TiMoSi2 (space group Pmm2, No. 25), (001) biaxial strain, ε = -1.5%
functional: DFT-r2SCAN
longest distance from Mo to its first shell of neighbours: 3.070 Å
strain normal to the (001) plane: 2.035 %

MgZnO2 (space group R-3m, No. 166), (0001) biaxial strain, ε = +1.5%
functional: rigid-ion Morse (force field)
energy relative to the unstrained cell: 4.631 meV/atom
mean in-plane stress, positive in tension: 5.195 GPa